Simulation summary

- orthorhombic SrCaPt [No. 62]: r2SCAN meta-GGA Vzz(Sr) 2.93 ×10²¹ V/m², EFG asymmetry parameter η at the Sr site 0.19, absolute value of the nuclear quadrupole coupling constant of strontium 21.6 MHz, highest pure quadrupole resonance frequency of strontium 3.59 MHz, Vzz(Ca) -0.78 ×10²¹ V/m², EFG asymmetry parameter η at the Ca site 0.67
- orthorhombic MoRh2Pt [No. 38]: r2SCAN meta-GGA molybdenum 4d occupation number per atom 5.1, normalized first moment of the occupied Mo 4d projected density of states about EF -3.46 eV, rhodium 4d occupation number per atom 8.2, normalized first moment of the occupied Rh 4d projected density of states about EF -3.28 eV, platinum 5d occupation number per atom 8.8, normalized first moment of the occupied Pt 5d projected density of states about EF -4.44 eV
- LaGdZn2As2O2 [P4mm]: r2SCAN meta-GGA electron eff. mass (ab plane) 0.20 m0, electron effective mass along [001] 1.3 m0
- orthorhombic Sc4RhGe8 [No. 25]: r2SCAN meta-GGA heat of formation -0.57 eV atom⁻¹
- monoclinic NpHBr6 [No. 12]: r2SCAN+rVV10 theoretical band gap 1.08 eV
- monoclinic TiV6Cr2 [No. 12]: r2SCAN meta-GGA magnetic moment 0.21 μ_B/atom
- Zr4MnBi2 [I4/mcm]: r2SCAN meta-GGA bismuth 6p occupation number per atom 3.7, normalized first moment of the occupied Bi 6p projected density of states about EF -2.66 eV
- cubic ScRu2Sb [No. 225]: r2SCAN meta-GGA average Bader volume of Sc 9.5 Å³, average Bader volume of Ru 18.2 Å³, average Bader volume of Sb 17.9 Å³
- monoclinic Ca8Rh2In [No. 5]: r2SCAN meta-GGA Vzz(In) 5.45 ×10²¹ V/m², EFG asymmetry parameter η at the In site 0.43, absolute value of the nuclear quadrupole coupling constant of indium 102 MHz, highest pure quadrupole resonance frequency of indium 16.7 MHz
- CaYAuSe3 [Cmcm]: HSE06 hybrid DFT theoretical band gap 1.92 eV
- orthorhombic V5Cr [No. 65]: r2SCAN meta-GGA absorptive part of the interband relative permittivity at 0.5 eV 69, absorptive part of the interband relative permittivity at 0.75 eV 38, absorptive part of the interband relative permittivity at 1 eV 29, absorptive part of the interband relative permittivity at 1.25 eV 23, absorptive part of the interband relative permittivity at 1.5 eV 20, absorptive part of the interband relative permittivity at 2 eV 22
- tetragonal Mg3Ga [No. 139]: r2SCAN meta-GGA absorptive part of the interband relative permittivity at 0.5 eV 34, absorptive part of the interband relative permittivity at 0.75 eV 42, absorptive part of the interband relative permittivity at 1 eV 53, absorptive part of the interband relative permittivity at 1.25 eV 53, absorptive part of the interband relative permittivity at 1.5 eV 46, absorptive part of the interband relative permittivity at 2 eV 17
- tetragonal LiPuF4 [No. 88]: r2SCAN shifted to the HSE06 gap index of refraction at 589 nm for light polarized perpendicular to the c-axis 1.55, refractive index at 589 nm for light polarized along c 1.57
- tetragonal La2Mg2Rh4B [No. 139]: r2SCAN meta-GGA average Bader volume of La 20.0 Å³, average Bader volume of Mg 6.4 Å³, average Bader volume of Rh 24.5 Å³, average Bader volume of B 11.2 Å³
- Ti2V2Co [I4/mmm]: r2SCAN meta-GGA magnetic moment 0.00 μ_B/atom
- ScV4Mn5 [P4/mmm]: r2SCAN meta-GGA first-neighbor distance r(V–Mn) 2.53 Å, first-neighbor distance r(Sc–Mn) 2.97 Å